compound & space group & method & result \\
\hline
tetragonal Ga$_5$FeSc & P4/mmm & HISS & lowest q = 0 optical phonon frequency ν$_{opt}$ (minus sign if imaginary) 91.62 cm^-1 \\
Ta8AlGaGe2 & P422 & PET-OMat-S (machine-learned potential) & polycrystalline transverse sound velocity 2.605 km s⁻¹; Debye temperature derived from elastic moduli 335.9 K \\
tetragonal In$_2$BaO$_2$ & I4$_1$/amd & DFT (PBEsol) & mean atomic volume 22.9 Å3/atom \\
trigonal Cu$_3$RbO$_2$ & P$\bar{3}$m1 & AM05 & formation enthalpy -0.62 eV/atom \\